Computed values

AgSbSe glass (atomic ratio Ag:Sb:Se = 7:35:58) | r2SCAN+rVV10 (remark: a learned potential made the glass) | density: 5.465 g/cm³ | Young's modulus: 22.7 GPa | mean bond length: 2.664 Å | formation energy: -0.172 eV/atom
Si–Ba–Zr–O glass (26.4 at.% Si, 7.1 at.% Ba, 2.1 at.% Zr and 64.3 at.% O) | r2SCAN+rVV10 (remark: a learned potential made the glass) | density: 3.215 g/cm³ | Young's modulus: 57.4 GPa | mean coordination of the cations: 4.76 | mean bond length: 2.031 Å | formation energy: -3.10 eV/atom
Zn–W–Ge–Mg–O glass (27 at.% Zn, 8.1 at.% W, 3.2 at.% Ge, 2 at.% Mg and 59.7 at.% O) | r2SCAN+rVV10 (remark: a learned potential made the glass) | density: 5.700 g/cm³ | Young's modulus: 72.3 GPa | mean coordination of the cations: 4.46 | mean bond length: 1.937 Å | formation energy: -1.87 eV/atom
GeSiTeSe glass (atomic ratio Ge:Si:Te:Se = 10:15:40:35) | r2SCAN+rVV10 (remark: a learned potential made the glass) | density: 4.444 g/cm³ | Young's modulus: 15.0 GPa | mean coordination: 2.54 | mean bond length: 2.487 Å | formation energy: -0.142 eV/atom
non-crystalline NiPtBP (atomic ratio Ni:Pt:B:P = 44:31:18:7) | DFT-r2SCAN (remark: a learned potential made the glass) | density: 12.78 g/cm³ | mean coordination: 11.1 | mean bond length: 2.491 Å | formation energy: -0.184 eV/atom
non-crystalline Fe₃CoB | DFT-r2SCAN (remark: a learned potential made the glass) | density: 7.591 g/cm³ | mean coordination: 12.3 | mean bond length: 2.460 Å | formation energy: 0.00653 eV/atom
amorphous Ge5S48Te47 | r2SCAN+rVV10 (remark: a learned potential made the glass) | density: 4.255 g/cm³ | Young's modulus: 16.9 GPa | mean coordination: 2.24 | mean bond length: 2.485 Å | formation energy: 0.0762 eV/atom
non-crystalline CuTiNbSi (atomic ratio Cu:Ti:Nb:Si = 50:21:10:19) | DFT-r2SCAN (remark: a learned potential made the glass) | density: 6.831 g/cm³ | mean bond length: 2.682 Å | formation energy: -0.166 eV/atom
a-Co72Ta11Fe10B7 | DFT-r2SCAN (remark: a learned potential made the glass) | density: 10.03 g/cm³ | mean coordination: 12.4 | mean bond length: 2.532 Å | formation energy: 0.0511 eV/atom
amorphous Co41Fe33B20Ta6 | DFT-r2SCAN (remark: a learned potential made the glass) | density: 8.834 g/cm³ | mean coordination: 12.4 | mean bond length: 2.465 Å | formation energy: -0.0200 eV/atom
InGeSe glass (atomic ratio In:Ge:Se = 20:27:53) | r2SCAN+rVV10 (remark: a learned potential made the glass) | density: 5.201 g/cm³ | Young's modulus: 32.8 GPa | mean coordination: 3.22 | mean bond length: 2.598 Å | formation energy: -0.321 eV/atom
Sn–Ge–In–O glass (20.9 at.% Sn, 10.1 at.% Ge, 2.7 at.% In and 66.2 at.% O) | r2SCAN+rVV10 (remark: a learned potential made the glass) | density: 5.973 g/cm³ | Young's modulus: 115 GPa | mean coordination of the cations: 5.52 | mean bond length: 2.010 Å | formation energy: -1.72 eV/atom